Computed values

ordered Rb1.5Na0.5PaTe3 in C2/m
functional: DFT-HSE06
calculated minimum direct energy gap: 2.53 eV

BiXeF7 in P21/c
functional: r2SCAN+rVV10
calculated minimum direct energy gap: 2.76 eV
calculated fundamental gap including spin–orbit effects: 2.51 eV

C8H5NO5 in P21/c
functional: r2SCAN+rVV10
calculated minimum direct energy gap: 2.19 eV

PaY3Rb3Se8 in R-3m
functional: DFT-HSE06
calculated minimum direct energy gap: 2.06 eV

AgAmBr6 in C2/m
functional: DFT-HSE06
calculated minimum direct energy gap: 0.55 eV

MgCd2F6 in P42/mnm
functional: DFT-r2SCAN
calculated minimum direct energy gap: 4.79 eV

Tl3O2H in C2/m
functional: DFT-HSE06
calculated minimum direct energy gap: 1.49 eV
calculated fundamental gap including spin–orbit effects: 1.18 eV
calculated smallest direct gap including spin–orbit coupling (SOC): 1.46 eV

Ga4PbCaO8 in Imm2
functional: DFT-HSE06
calculated minimum direct energy gap: 4.80 eV
calculated fundamental gap including spin–orbit effects: 4.40 eV
calculated smallest direct gap including spin–orbit coupling (SOC): 4.46 eV

C13H5F5O2 in P21
functional: DFT-HSE06
calculated minimum direct energy gap: 2.84 eV
calculated fundamental gap including spin–orbit effects: 2.84 eV

AlGaCaSe4 in P4/nbm
functional: DFT-HSE06
calculated minimum direct energy gap: 3.44 eV
calculated fundamental gap including spin–orbit effects: 3.26 eV

pyrochlore ytterbium stannate
functional: DFT-HSE06
calculated minimum direct energy gap: 4.08 eV

ordered Sr0.5Ca0.5CuO2 in Amm2
functional: DFT-r2SCAN
calculated minimum direct energy gap: 1.05 eV